AlNbO4 (aluminum niobium oxide) in Pbcn, no. 60, (001) biaxial strain, ε∥ = +2.4%, ε⊥ = 0 | PBEsol (remark: without LO-TO splitting) | highest zone-center phonon frequency: 789 cm⁻¹
Y2Sc2AlN5 (yttrium scandium aluminum nitride) in R3m, no. 160 | SevenNet-l3i5 (machine-learned potential) | volume: 12 Å³ per atom
NaO in P42/mmc | LDA | lowest optical phonon at the zone centre (negative if imaginary): -791.7 cm⁻¹
ordered Ba0.5Ca0.5F2 in P4/mmm, no. 123, under biaxial strain of +3% in the (001) plane | PW91 | calculated smallest direct gap: 6.407 eV
Mg2ZnO3 in P-6m2, +1% biaxial strain in the (0001) plane | mBJ | calculated band gap: 3.8 eV
La2NiVO6 (lanthanum nickel vanadium oxide) in P4/mmm, no. 123 | PBE | formation energy: -2.6 eV per atom
As5 Hf5 O2 in C2/m, no. 12 | MACE-MPA-0 (machine-learned potential) | volume: 17 Å³ per atom
MgSnO2 in P21/m, +3.6% shear strain between [001] and [010] | HSE06@PBE | calculated band gap: 2.6 eV
Ti2CrN3 (titanium chromium nitride) in P-3m1, no. 164, [1-100], [0001] shear strain component = +4.5% | r2SCAN | mean distance to the nearest neighbour: 2.077 Å | shortest distance from Ti to its first shell of neighbours: 2.090 Å | longest distance from Ti to its first shell of neighbours: 2.198 Å
C1 N1 Zr2 in R-3m, no. 166 | PBE | density of states within about 0.2 eV of the Fermi level: 0.258 states/eV per atom | mean Fermi velocity: 8.030 10⁵ m/s
cubic AlSb, (111) biaxial strain, ε∥ = +4.5%, ε⊥ = 0 | r2SCAN | energy relative to the unstrained cell: 45.07 meV/atom | mean in-plane stress, positive in tension: 5.112 GPa
AlB3N2P2 in R3m | B3LYP | calculated smallest direct gap: 2.546 eV